Calculated properties

Task: estimate the r2SCAN shifted to the HSE06 gap result for LiNpMo2O8 (C2).
Answer: computed onset above band gap 0.05 eV, onset of direct absorption at 10 per μm 1.81 eV, direct absorption at 589 nm 15 per μm and efficiency of an ideal solar cell 0.5 μm thick by direct absorption 27.8 %

Q: What does r2SCAN shifted to the HSE06 gap give for Ba3CaO9Ru2 (P-3m1)?
A: The computed onset above band gap is 0.34 eV, the onset of direct absorption at 10 per μm is 3.01 eV, the direct absorption at 589 nm is 0.00 per μm and the efficiency of an ideal solar cell 0.5 μm thick by direct absorption is 5.9 %.